Computed values

Crystal; Case; Theory; Remark; Result
aqueous-phase B–O bond scission by HF2⁻ in the borosilicate glass model cluster [B(OH)F2-OSiH3]⁻; 3 further explicit waters, etchant at 1 mol/L, dissociative path; PBE0-D3(BJ)/SMD//B3LYP-D4; "this method missed its lab check; the change with temperature is unreliable; continuum solvation is poor at so high a charge; rough, as its top isn't a saddle"; per-bond log10 TST rate (rate in s⁻¹) for 1 M etchant at T = 80 °C -1.4
OH⁻ attack on the H-rich nitride or polysilazane model cluster SiH2(NH2)-NHSiH3 in water with rupture of the Si–N bond; 3 further explicit waters, etchant at 1 mol/L, associative path; r2SCAN-D4/SMD//B3LYP-D4; "this method missed its lab check; the change with temperature is unreliable; ωB97M-V's Si-N barriers are far below those from measured etch rates"; per-bond log10 TST rate (rate in s⁻¹) for 1 M etchant at T = 80 °C 4.6
aqueous oxidation of the Si-Si bond of SiH2(SiH3)-SiH3 (a cluster model of silicon) by H2O2 with F⁻; 3 further explicit waters, etchant at 1 mol/L, its parts already together, multistep oxidation; DLPNO-CCSD(T)/CBS//B3LYP-D4 plus ωB97M-V/SMD solvation; "this method missed its lab check; the change with temperature is unreliable"; common logarithm of the transition-state theory (TST) rate per bond per second with 1 molar pre-associated etchant at 80 °C -3.0
HF2⁻-mediated Ga–O bond breaking with NH4⁺ participation in the Ga2O3 model compound Ga(OH)2(H2O)-OGa(OH)2(H2O) in water; 3 further explicit waters, etchant at 1 mol/L, its parts already together, a path on which the metal first binds the new group; LC-ωPBE-D3(BJ)/SMD//B3LYP-D4; "this method missed its lab check; the change with temperature is unreliable; the metal has fewer neighbors than in many solids, so may react far more easily than its film; the metal may hold too few waters; ωB97M-V's barriers on metals are below measured ones; forms with a further bridge, which can be much lower, were left out"; common logarithm of the transition-state theory (TST) rate per bond per second with 1 molar pre-associated etchant at 80 °C 8.7
aqueous cleavage of the Si-O bond of Si(CH3)3-OSi(OH)3 (a cluster model of a silylated oxide or low-k film) by HCl; 3 further explicit waters, etchant at 1 mol/L, its parts already together, direct path with no adduct; r2SCAN-D4/SMD//B3LYP-D4; "this method missed its lab check; the change with temperature is unreliable"; common logarithm of the transition-state theory (TST) rate per bond per second with 1 molar pre-associated etchant at 80 °C -4.5
aqueous cleavage of the Si-O bond of Si(OSi(OH)3)F2-OSi(OH)3 (a cluster model of SiO2) by HF with H3O⁺; 3 further explicit waters, etchant at 1 mol/L, its parts already together, associative path; ωB97M-V/C-PCM//B3LYP-D4; "this method missed its lab check; the change with temperature is unreliable"; common logarithm of the transition-state theory (TST) rate per bond per second with 1 molar pre-associated etchant at 80 °C 3.1
Si–N bond cleavage in Si(CH3)3-NHSiH3 (a cluster model of SiCN) by HF in aqueous solution; 3 further explicit waters, etchant at 1 mol/L, associative path; ωB97M-V/C-PCM//B3LYP-D4; "this method missed its lab check; the change with temperature is unreliable; ωB97M-V's Si-N barriers are far below those from measured etch rates"; per-bond log10 TST rate (rate in s⁻¹) for 1 M etchant at T = 80 °C 2.0
rupture of the Si–Si bond in SiH2(SiH3)-SiH3 (a cluster representing silicon) by hydrolysis in aqueous medium with NH3 as promoter; 3 further explicit waters, etchant at 1 mol/L, associative path; ωB97M-V/C-PCM//B3LYP-D4; "this method missed its lab check; the change with temperature is unreliable"; per-bond log10 TST rate (rate in s⁻¹) for 1 M etchant at T = 80 °C -2.0
the aqueous cleavage of the Si-O bond of SiH(SiH3)2-OH (a cluster model of silicon) by HF with H3O⁺; 3 further explicit waters, etchant at 1 mol/L, its parts already together, associative path; PBE0-D3(BJ)/SMD//B3LYP-D4; "this method missed its lab check; the change with temperature is unreliable"; common logarithm of the transition-state theory (TST) rate per bond per second with 1 molar pre-associated etchant at 80 °C 4.5
oxidation of the Si–H bond in the silicon cluster model Si(SiH3)3–H by HO2⁻ in aqueous solution; 3 further explicit waters, etchant at 1 mol/L, multistep oxidation; DLPNO-CCSD(T)/CBS//B3LYP-D4 plus ωB97M-V/SMD solvation; "this method missed its lab check; the change with temperature is unreliable"; per-bond log10 TST rate (rate in s⁻¹) for 1 M etchant at T = 80 °C 0.0
the aqueous cleavage of the Si-C bond of Si(OSiH3)(OH)2-CH3 (a cluster model of a low-k organosilicate) by F⁻; 3 further explicit waters, etchant at 1 mol/L, associative path; PBE0-D3(BJ)/SMD//B3LYP-D4; "this method missed its lab check; the change with temperature is unreliable"; per-bond log10 TST rate (rate in s⁻¹) for 1 M etchant at T = 80 °C -12.9
the aqueous cleavage of the Si-O bond of Si(CH2Cl)(OH)2-OSiH3 (a cluster model of a low-k film or a silane's monolayer) by water; 3 further explicit waters, in pure water, associative path; LC-ωPBE-D3(BJ)/SMD//B3LYP-D4; "this method missed its lab check; the change with temperature is unreliable"; "base-10 logarithm of the per-bond Eyring rate (s⁻¹) in neat water at 80 °C -2.5; base-10 logarithm of the per-bond Eyring rate (s⁻¹) in neat water at 160 °C -1.5"